Computed values

an unsupported (110) nanosheet comprising 8 cationic layers of orthorhombic Pca21-HfO2 (polarization along c, fluorine substituted for oxygen 2:1 on both surfaces, 1 O replaced per surface per 36 Å² cell) was studied in r2SCAN+rVV10 (remark: not checked against measurements), where its spacing between cation layers 1 and 2 (counted from the surface, mean of both faces) equals 1.466 Å, its spacing between cation layers 2 and 3 (counted from the surface, mean of both faces) equals 2.108 Å, its spacing between cation layers 3 and 4 (counted from the surface, mean of both faces) equals 1.547 Å and its spacing between cation layers 4 and 5 (counted from the surface, mean of both faces) equals 2.064 Å.